Calculated properties

HgCd2SSe2 (P3m1, no. 156), (11-20) surface, slab thickness = 10.6 Å by HISS => ionization potential 6.41 eV
NiF3, film, in (11-20) orientation,, roughly 10 Å in thickness, outermost F sites occupied by Cl by WC => ionization potential 5.81 eV
ZnGeO3 (Pnma, no. 62), (001) surface, slab thickness = 5.0 Å by r2SCAN meta-GGA => ionization potential 6.86 eV
Zn2MgSSe2 (I-4m2, no. 119), (100) surface, slab thickness = 7.9 Å by HSE03 => ionization potential 6.51 eV